At the r2SCAN level, SrCuGe₂ [Cmcm, no. 63] shows a cell volume per atom of 20.7 A^3/atom. At the SevenNet-0 (machine-learned potential) level, TaSbRh6 [P4/mmm] (1 + 1 superlattice) shows a cell volume per atom of 15.4 A^3/atom. According to PBEsol, Cd₃Zn₃S₂Te₄ [Pm, no. 6] has a cell volume per atom of 27.7 A^3/atom. At the r2SCAN+D3(BJ) level, PNBrCl [Cm, no. 8] (2/2 SL) shows a cell volume per atom of 25.1 A^3/atom. At the r2SCAN level, PrSCl [P4/nmm, no. 129] shows a cell volume per atom of 22.8 A^3/atom. According to r2SCAN, Ta3FeNi [Cmmm] (1 + 1 superlattice) (remark: doubtful) has a cell volume per atom of 15.3 A^3/atom. At the r2SCAN level, Ba₂TaNbO₆ [P4/mmm, no. 123] (1/1 SL) shows a cell volume per atom of 13.8 A^3/atom. According to PET-OMat-S (machine-learned potential), Hf₂ZrTaW₄Si₄ [Aem2, no. 39] (2/2 SL) has a cell volume per atom of 16.1 A^3/atom. According to r2SCAN, Zr₆Al₂BC [R3̄m, no. 166] (2/2 SL) has a cell volume per atom of 19.0 A^3/atom. At the PBEsol level, In2BiAs [P-4m2] shows a cell volume per atom of 32.9 A^3/atom. At the r2SCAN level, Co4NiAg [Amm2] shows a cell volume per atom of 11.9 A^3/atom. According to r2SCAN, SrCaPt₄Sb₄ [P4/nmm, no. 129] (2/2 SL) has a cell volume per atom of 23.1 A^3/atom. According to EAM (force field), Ni₂AgPb [I4/mmm, no. 139] has a cell volume per atom of 17.3 A^3/atom. According to r2SCAN, Mg₂LiY [P4/mmm, no. 123] (4/4 SL) has a cell volume per atom of 24.3 A^3/atom. According to PBEsol, SrNi2Ge [R-3m] has a cell volume per atom of 18.7 A^3/atom. At the PBEsol level, MoMnCoGa [F-43m] shows a cell volume per atom of 12.3 A^3/atom. At the PBEsol level, ordered Zr₀.₅Ti₀.₅Te [P6̄m2, no. 187] (2/2 SL) shows a cell volume per atom of 21.9 A^3/atom. According to PBEsol, Ba₂Ag₂BiSb [P3̄m1, no. 164] (2/2 SL) has a cell volume per atom of 31.1 A^3/atom. At the PBEsol level, LiCu₂Pd₂In [P4̄m2, no. 115] (2/2 SL) shows a cell volume per atom of 15.3 A^3/atom. According to r2SCAN, Al2TeSSe [Cc] has a cell volume per atom of 28.8 A^3/atom. At the PET-OMAD-S (machine-learned potential) level, Cu₂CdGeSe₂S₂ [Fmm2, no. 42] (1/1 SL) shows a cell volume per atom of 20.9 A^3/atom. At the PBEsol level, Y₄PdAuPb₂ [Pm, no. 6] (1/1 SL) shows a cell volume per atom of 25.3 A^3/atom. At the PET-MAD-S 1.6 (machine-learned potential) level, Zr₂WGe₂ [P4/mbm, no. 127] shows a cell volume per atom of 17.7 A^3/atom. According to r2SCAN, IrCoSi [P4/nmm] (remark: doubtful: a missing or small moment may come from starting with too little spin, or none) has a cell volume per atom of 12.2 A^3/atom.